Simulation summary

[r2SCAN+rVV10] (0001)-oriented wurtzite ZnO between short-circuited nitrogen-terminated HfN(111) electrodes, 8 cation layers, mismatch taken up by straining the rock-salt HfN, abrupt interfaces, no domain walls (remark: not checked against measurements; an electrode reconstructed; sensitive to the k-mesh; carriers spilled into the film in r2SCAN+rVV10, so barriers and fields reflect a pinned band edge, not the interface): D (mid-film) = 89.8 μC cm⁻²
[r2SCAN+rVV10] MFM capacitor at 0 V (ferroelectric: tetragonal P4mm KNbO₃ (001), both electrodes: V (001)), 16 cation planes thick, ending in NbO2 below and KO above, bcc V strained to fit the film, abrupt single-domain model, polarized away from the top interface, reached by spontaneous reversal from the opposite polarity (remark: not checked against measurements; the electrode is strained by up to 5.8%; sensitive to the k-mesh; carriers spilled into the film in r2SCAN+rVV10, so barriers and fields reflect a pinned band edge, not the interface): D (mid-film) = 39.0 μC cm⁻²